HSE06 run on CdCN2 in No. 166, (11-20)-oriented surface, 15.9 Å film finished: mean distance to the nearest neighbour = 1.497 Å, distance between the film's outermost nuclei = 14.25 Å, shortest distance between two atoms = 1.220 Å
PBEsol run on BaSc2Te4 in Cmcm, Pb substituting for Sc, 1 in 8 finished: theoretical widest gap near the Fermi level = 0.281 eV
MS-PBEl run on Ba2Pd3AuIn4 in No. 21, Sr_Ba, 1 in 6 (remark: doubtful: it includes the strain energy of another functional's geometry) finished: substitution energy = -0.01 eV
HSE06 run on KLiMgO2 in No. 12, (100)-oriented surface, 9.3 Å film finished: theoretical band gap = 4.04 eV